Calculated properties

Q: What does DFT (r2SCAN) give for the (310) surface of Pb5TeS4 (I4/m)?
A: The surface energy γ is 0.23 J/m2.

Q: What does HSE06+D3 give for BeCl2 (beryllium dichloride) (Cmce, orthorhombic) (remark: with a line 99% as strong at 137 cm⁻¹)?
A: The ν (strongest IR line, HSE06) is 107 1/cm.

Q: What does Boltzmann equation in r²SCAN+rVV10 give for ZnGa2SiN4 (I-42m) (temperature: 300)?
A: The average κ_lat (r2SCAN+vdW, 300 K) is 79.0 W m-1 K-1, the lowest directional κL at room temperature (r2SCAN, phonon BTE) is 78.55 W m-1 K-1, the κL anisotropy (max/min) at room temperature from the r²SCAN phonon BTE is 1.01, the mean relative spectral width of the phonon modes at room temperature from Boltzmann transport theory at the r²SCAN level is 0.48 % and the Wigner coherence term as a fraction of the total lattice thermal conductivity at room temperature (r2SCAN, Boltzmann transport) is 0.18 %.

Task: estimate the DFT (r2SCAN) result for SrSnO2 (C2/c).
Answer: magnetization M 0.00 μ_B/atom

Q: What does r²SCAN+U give for Sn2Ti5Cu7Na14O28 (P-1, triclinic)?
A: The formation energy is -2.03 eV per atom.

Task: estimate the DFT (r2SCAN) result for Be2SiO4 (P-42m) (temperature: 300).
Answer: largest principal value of the r2SCAN BTE lattice thermal conductivity tensor at room temperature 126.14 W m-1 K-1, average LTC at room temperature excluding isotope scattering, from r2SCAN Boltzmann transport calculations 94.28 W m-1 K-1, 4ph scattering rate Γ_4ph normalised by the total rate for heat-carrying modes at room temperature (BTE with r2SCAN force constants) 1.9 %, phonon mean free path at which the normalized cumulative κL reaches 0.5 (BTE with r2SCAN, T = 300 K) 79.2 nm, r2SCAN-BTE κl ∥ a at room temperature 76.03 W m-1 K-1 and lattice contribution to the thermal conductivity along b at room temperature (Boltzmann transport, r2SCAN meta-GGA) 76.03 W m-1 K-1

Task: estimate the DFT (r2SCAN) result for PdLiSb (P63/mmc, hexagonal).
Answer: bulk modulus B0 85 GPa

Task: estimate the hybrid DFT (HSE06) result for MoTiHfO7 (Cmcm, orthorhombic).
Answer: theoretical direct gap Eg^dir 1.64 eV

Q: What does DFT (r2SCAN) give for GeSi4O2S4 (I-4m2, tetragonal)?
A: The average volume per atom is 22.9 Å^3/atom.

Q: What does r²SCAN+U give for TlCu3O2 (P-3m1)?
A: The theoretical band gap Eg is 0.90 eV.

Task: estimate the DFT (r2SCAN) result for PtPdNd2O5 (P41, tetragonal).
Answer: average volume per atom 13.6 Å^3/atom

Q: What does strained cells' levels (r²SCAN, without spin-orbit coupling) give for WZ aluminium arsenide (temperature: 300, bands: hse06, carriers: holes, doping: 19)?
A: The hole deformation potential is 3.1 eV.

Q: What does r²SCAN+U give for NaCuO2 (Pnnm) (temperature: 300)?
A: The c-axis lattice thermal conductivity at room temperature from the Boltzmann transport equation with r2SCAN+U is 35.79 W m-1 K-1.

Q: What does rev-vdW-DF2 give for ordered GeSe0.5S0.5 (R3m, rhombohedral)?
A: The ρ_calc is 4.88 g/cm³ and the E_hull (compound itself excluded from the hull) is 22 meV atom⁻¹.

Task: estimate the r²SCAN+rVV10 result for ScOBr (scandium oxide bromide) (Pnma, orthorhombic).
Answer: bulk modulus B0 30 GPa

Task: estimate the DFT (r2SCAN) result for Ni8Mn (I4/mmm, tetragonal).
Answer: bulk modulus B0 204 GPa

Task: estimate the G0W0 from r²SCAN, before the exciton result for KLiSn2Te3 (P63mc).
Answer: theoretical G₀W₀ quasiparticle gap (excitonic effects neglected) 1.66 eV

Task: estimate the DFT (r2SCAN) result for Rh5TlS8 (P-1, triclinic).
Answer: bulk modulus B0 74 GPa

Task: estimate the Ziman's formula (on r²SCAN's electron-phonon coupling, with PBEsol's spin-orbit correction) result for HfPd5Al2 (I4/mmm) (spin-orbit: if heavy).
Answer: d ln ρe-ph/dT at room temperature (r2SCAN, SOC-corrected where applicable) 0.360 % per K

Q: What does DFT (r2SCAN) give for Se16S2 (P-1, triclinic)?
A: The average volume per atom is 29.3 Å^3/atom.

Task: estimate the hybrid DFT (HSE06) result for Ga5InN6 (P-4m2, tetragonal).
Answer: theoretical direct gap Eg^dir 2.26 eV, ρ_calc 6.32 g/cm³ and E_hull (compound itself excluded from the hull) 49 meV atom⁻¹

Q: What does DFT (r2SCAN) give for Mg11Bi2Ba2Tl2F34 (P-1, triclinic)?
A: The formation energy is -3.52 eV per atom.

Q: What does DFT (r2SCAN) give for the ordered ZnGa1.25Al0.75O4(10-14) surface (R-3m, rhombohedral)?
A: The ionization potential is 6.51 eV.

Q: What does DFT (r2SCAN) give for Al5Mn3N8 (P3m1, trigonal)?
A: The modulus of rigidity is 66 GPa and the Young's modulus (Y) is 178 GPa.